Computed values

1. H3 Ir1 Sc1 [No. 63]: r2SCAN meta-GGA density 9.01 g/cm³, energy above competing phases -150 meV/atom, cohesive energy 4.28 eV/atom, states at Fermi level 0.10 per eV per atom
2. B2 Cd3 O6 [No. 167]: r²SCAN+rVV10 density 6.17 g/cm³, energy above competing phases 49 meV/atom, cohesive energy 4.97 eV/atom
3. Ba3Ag2Ge2Te [R-3m]: r2SCAN meta-GGA density 5.93 g/cm³, cohesive energy 3.57 eV/atom, states at Fermi level 0.169 per eV per atom
4. Cs2 Ni3 S4 [No. 69]: r²SCAN+rVV10 density 4.47 g/cm³, energy above competing phases -99 meV/atom, cohesive energy 4.09 eV/atom
5. Ag1 Mg1 Pd1 [No. 194]: r2SCAN meta-GGA density 8.03 g/cm³, cohesive energy 3.29 eV/atom, states at Fermi level 0.308 per eV per atom
6. Ce1 O6 Th2 [No. 164]: r²SCAN+rVV10 density 9.14 g/cm³, energy above competing phases 7 meV/atom, cohesive energy 7.89 eV/atom
7. Li1 Mn1 N1 [No. 166]: r2SCAN meta-GGA density 4.13 g/cm³, cohesive energy 3.71 eV/atom
8. Ag1 O3 P1 [No. 20], no spin: r²SCAN+rVV10 density 4.17 g/cm³, cohesive energy 4.74 eV/atom
9. Hg2Cd [P6/mmm]: r2SCAN meta-GGA density 11.11 g/cm³, energy above competing phases 18 meV/atom, cohesive energy 0.65 eV/atom, states at Fermi level 0.31 per eV per atom
10. Ba1 Cu1 Ge1 [No. 194]: r²SCAN+rVV10 density 5.93 g/cm³, energy above competing phases 82 meV/atom, cohesive energy 3.89 eV/atom, states at Fermi level 0.69 per eV per atom
11. Ga1 Hf2 Sb3 [No. 115]: DFT (PBEsol) density 10.18 g/cm³, states at Fermi level 0.36 per eV per atom
12. Ir1 P1 Y1 [No. 198]: r2SCAN meta-GGA density 9.05 g/cm³, energy above competing phases -4 meV/atom, cohesive energy 6.24 eV/atom, states at Fermi level 0.18 per eV per atom
13. Sc2 Si3 Y3 [No. 193]: r2SCAN meta-GGA density 4.06 g/cm³, energy above competing phases 3 meV/atom, cohesive energy 5.09 eV/atom, states at Fermi level 0.59 per eV per atom
14. Hg3OCl [C2/c]: r2SCAN meta-GGA density 9.30 g/cm³, energy above competing phases -7 meV/atom, cohesive energy 1.57 eV/atom [experimental value: density = 9.88 g/cm³ (poyarkovite, X-ray density)]
15. F2 O1 Ti1 [No. 1]: r2SCAN meta-GGA density 3.04 g/cm³, cohesive energy 5.85 eV/atom [experimental value: F2 O1 Ti1 (cubic, Pm-3m): density = 3.09 g/cm³ (X-ray diffraction)]
16. hexagonal SrAl2O4 [No. 173]: r2SCAN meta-GGA density 3.55 g/cm³, energy above competing phases 7 meV/atom, cohesive energy 6.22 eV/atom
17. Cu1 In2 P5 [No. 82]: r2SCAN meta-GGA density 4.42 g/cm³, energy above competing phases 80 meV/atom, cohesive energy 3.39 eV/atom
18. P1 Re1 Ru1 [No. 62]: r2SCAN meta-GGA density 13.33 g/cm³, energy above competing phases 76 meV/atom, cohesive energy 6.09 eV/atom, states at Fermi level 0.18 per eV per atom
19. Bi2 I1 Te1 [No. 166]: optB86b-vdW density 7.41 g/cm³, energy above competing phases 23 meV/atom, states at Fermi level 0.02 per eV per atom
20. Ga1 Na1 O2 [No. 122]: r2SCAN meta-GGA density 4.04 g/cm³, energy above competing phases 6 meV/atom, cohesive energy 4.45 eV/atom [experimental value: Ga1 Na1 O2 (β-NaFeO2 type, Pna21): density = 3.91 g/cm³]
21. VS2 [P-3m1]: DFT (PBEsol) density 3.91 g/cm³, states at Fermi level 0.68 per eV per atom
22. C1 Ge3 Hf5 [No. 193]: r²SCAN+rVV10 density 12.28 g/cm³, energy above competing phases -25 meV/atom, cohesive energy 6.82 eV/atom, states at Fermi level 0.51 per eV per atom
23. Lu1 O4 P1 [No. 63]: r2SCAN meta-GGA density 5.79 g/cm³, energy above competing phases 100 meV/atom, cohesive energy 6.34 eV/atom [experimental value: Lu1 O4 P1 (I41/amd): density = 6.5 g/cm³ (single crystal, Ce-activated)]
24. As2 Ni1 Pd1 Sr1 [No. 139]: r²SCAN+rVV10 density 7.38 g/cm³, energy above competing phases -30 meV/atom, cohesive energy 4.31 eV/atom, states at Fermi level 0.45 per eV per atom
25. Bi1 Br1 Se1 [No. 62]: r²SCAN+rVV10 density 6.22 g/cm³, energy above competing phases 19 meV/atom, cohesive energy 2.86 eV/atom [experimental value: density = 6.94 g/cm³ (298 K, X-ray)]
26. In1 Te1 [No. 194]: r²SCAN+rVV10 density 6.72 g/cm³, cohesive energy 2.95 eV/atom, states at Fermi level 0.309 per eV per atom [experimental value: In1 Te1 (I4/mcm): density = 6.29 g/cm³ (298 K)]
27. Au1 Bi2 Li1 Na4 [No. 187]: r2SCAN meta-GGA density 5.55 g/cm³, energy above competing phases 21 meV/atom, cohesive energy 2.22 eV/atom, states at Fermi level 0.03 per eV per atom
28. MoMn2B [Cmcm]: r2SCAN meta-GGA density 8.07 g/cm³, energy above competing phases 98 meV/atom, cohesive energy 4.78 eV/atom, states at Fermi level 0.74 per eV per atom
29. N2 Nb1 Sc1 [No. 160]: r2SCAN meta-GGA density 6.28 g/cm³, cohesive energy 6.76 eV/atom
30. Ca1 Cu4 P4 Pr2 [No. 164]: r2SCAN meta-GGA density 5.68 g/cm³, energy above competing phases 12 meV/atom, states at Fermi level 0.08 per eV per atom
31. Al1 Li1 N4 Si2 [No. 36]: r2SCAN meta-GGA density 3.17 g/cm³, cohesive energy 5.55 eV/atom
32. L12 CuAu3: r2SCAN meta-GGA density 16.85 g/cm³, energy above competing phases 15 meV/atom, cohesive energy 3.53 eV/atom, states at Fermi level 0.25 per eV per atom